First-principles data

formula	symmetry	system	method	remark	H − H(C2/m) [meV per atom]
α-Al2O3	R-3c	at 7.5 GPa	PET-OMAD-S (machine-learned potential)	-	-73.98
Se	Pm-3m	pressurized to 1 GPa	MACE-MPA-0 (machine-learned potential)	doubtful: the reference from which the result counts may be unsound	0.000
CrBr2	P-3m1	pressurized to 3 GPa	r2SCAN+rVV10	doubtful: it includes the strain energy of another functional's geometry	50.87
InS	F-43m	pressurized to 1.5 GPa	LDA (VWN)	doubtful: it includes the strain energy of another functional's geometry	397.2